formula & symmetry & case & theory & remark & result \\
\hline
Sr7TaO8 & No. 139 & pair in the far arrangement & WC & doubtful: it includes the strain energy of another functional's geometry & interaction energy of the pair (negative for attraction) -0.978 eV \\
Mo3CrC4 & No. 44 & - & MACE-MPA-0 (machine-learned potential) & - & formation energy -0.03 eV per atom \\
Ga2Al2NP3 & No. 160 & neutral aluminum antisite on the phosphorus site (next to 3 Al and 1 Ga), relative to the pure elements, supercell of 32 atoms & DFT-HSE06 & doubtful: it includes the strain energy of another functional's geometry & formation energy 4.05 eV \\
Te4O9 & No. 148 & tungsten replacing tellurium (6-fold site), site fraction 1/8 & DFT (LDA) & - & computed widest gap near the Fermi level 2.199 eV; computed gap between filled and empty levels 2.199 eV \\
Ru4Co & - & slab model of the (0001) surface, approx. thickness: 11 Å, orientation: {111} (parent cubic basis), substitution: Ir for outermost Ru & PBEsol+SOC & - & net magnetic moment 0.19 μB per atom \\
Pd3NiGe4 & No. 6 & arsenic replacing germanium (next to 2 Ge, 2 Ni and 4 Pd), site fraction 1/16 & rev-vdW-DF2 & - & density of states within about 0.4 eV of the Fermi level 0.326 states/eV per atom \\
Sn3S4Se2 & - & sheet & DFT (LDA) & - & electron affinity 5.49 eV \\
Au3InSnBi & No. 146 & neutral bismuth self-interstitial, 24-site supercell & DFT-HSE06 & doubtful: the cells may differ in a second way, such as a distortion that only some of them made, so their differences needn't come from the stated change & density of states within about 0.4 eV of the Fermi level 0.339 states/eV per atom \\
Sr2Pd2In3 & C2/m & Sn substituting for In (4-fold site), 1 in 12 & HISS & - & density of states within about 0.4 eV of the Fermi level 0.394 states/eV per atom \\
Y2Pt4NiGa3 & C222 & Al substituting for Pt (site 2 of 3), 1 in 12 & r2SCAN+SOC & doubtful: it includes the strain energy of another functional's geometry & substitution energy 0.94 eV \\
Ca2Pt3Cu & R-3m & neutral Pt-on-Cu antisite, 24-atom cell, from the pure elements & DFT-PBEsol & - & formation energy -0.54 eV \\
Zr2RhNiCu2In2 & No. 115 & neutral nickel antisite on the copper site (site 1 of 2), 32-site supercell & OFR2 & - & density of states within about 0.4 eV of the Fermi level 0.590 states/eV per atom \\